Within r²SCAN, LaIrSb in P63/mmc, hexagonal (keeping the LaNiSb lattice) is found to have a mean distance to the nearest neighbour of 2.798 Å and a mean distance from the Ir site to its 3 nearest neighbours of 2.539 Å.
beta-silicon nitride ((0001)-plane biaxial strain: +1.5%, cell clamped out of plane) was studied in r²SCAN, where its mean distance to the nearest neighbour equals 1.748 Å, its shortest distance from N to its first shell of neighbours equals 1.748 Å and its longest distance from N to its first shell of neighbours equals 1.755 Å.
Within r²SCAN, Ba2SrInC in P4/mmm (on the lattice of Ba2SrInO) is found to have a mean distance to the nearest neighbour of 2.891 Å and a mean distance from the C site to its 6 nearest neighbours of 2.708 Å.
Ti4IrAu in P4/mmm, tetragonal (keeping the Ti4IrCu lattice) was studied in r²SCAN, where its mean distance to the nearest neighbour equals 2.698 Å and its mean distance from the Au site to its 12 nearest neighbours equals 2.858 Å.
Within r²SCAN, Hf2InN in P63/mmc, hexagonal ((11-20)-plane biaxial strain: +3%, cell clamped out of plane) is found to have a mean distance to the nearest neighbour of 2.490 Å, a shortest distance from Hf to its first shell of neighbours of 2.263 Å and a longest distance from Hf to its first shell of neighbours of 2.306 Å.
CaLu2SbN in P4/mmm, tetragonal (keeping the CaLa2SbN lattice) was studied in r²SCAN, where its mean distance to the nearest neighbour equals 2.701 Å and its mean distance from the Lu site to its 2 nearest neighbours equals 2.533 Å.
Within r²SCAN, Rb2SICl3Br2 in Fmm2, orthorhombic (keeping the Cs2SICl3Br2 lattice) is found to have a mean distance to the nearest neighbour of 2.742 Å and a mean distance from the Rb site to its 12 nearest neighbours of 3.810 Å.
Within r²SCAN, ordered In0.25Al0.75As in P-43m, cubic (+1.6% strain along the [001] axis, no transverse cell relaxation) is found to have a mean distance to the nearest neighbour of 2.500 Å, a shortest distance from Al to its first shell of neighbours of 2.482 Å and a longest distance from Al to its first shell of neighbours of 2.483 Å.
Sc2ZrAg3 in P4/mmm, tetragonal (keeping the Sc2ZrPd3 lattice) was studied in r²SCAN, where its mean distance to the nearest neighbour equals 2.840 Å and its mean distance from the Ag site to its first shell of neighbours equals 3.015 Å.
TaCo2In in Fm-3m, cubic (keeping the TaRu2In lattice) was studied in r²SCAN, where its mean distance to the nearest neighbour equals 2.741 Å and its mean distance from the Co site to its 8 nearest neighbours equals 2.741 Å.
Within r²SCAN, Sr2PtSe in P4/mmm, tetragonal is found to have a mean distance to the nearest neighbour of 3.105 Å, a lattice constant a of 4.392 Å, a lattice constant c of 6.216 Å and a mean distance from the Sr site to its 6 nearest neighbours of 3.106 Å.
Within r²SCAN, Rb2TeBr4I2 in C2/m, monoclinic (keeping the K2TeBr4I2 lattice) is found to have a mean distance to the nearest neighbour of 2.964 Å and a mean distance from the Rb site to its 5 nearest neighbours of 3.623 Å.
Within r²SCAN, Ir2Cd3 in P-3m1 (on the lattice of Ir2In3) is found to have a mean distance to the nearest neighbour of 2.706 Å and a mean distance from the Cd site to its first shell of neighbours of 2.948 Å.
Within r²SCAN, SnB2ZrS3O3 in P1, triclinic (keeping the PbB2ZrS3O3 lattice) is found to have a mean distance to the nearest neighbour of 1.690 Å and a mean distance from the Sn site to its 6 nearest neighbours of 2.939 Å.
AgGaSSe in C2/m (on the lattice of InGaSSe) was studied in r2SCAN+rVV10, where its mean distance to the nearest neighbour equals 2.484 Å and its mean distance from the Ag site to its 4 nearest neighbours equals 2.627 Å.
Within r²SCAN, ZrIrAs in F-43m, cubic (keeping the TiIrAs lattice) is found to have a mean distance to the nearest neighbour of 2.557 Å and a mean distance from the Zr site to its 4 nearest neighbours of 2.557 Å.